Compound & Space group & System & Method & Frequency of the lowest Γ-point optical mode (negative values denote imaginary frequencies) [cm-1] \\
\hline
rock-salt HfC & Fm-3m & -2% biaxial strain in the (001) plane & PET-OMat-S (machine-learned potential) & 346.3 \\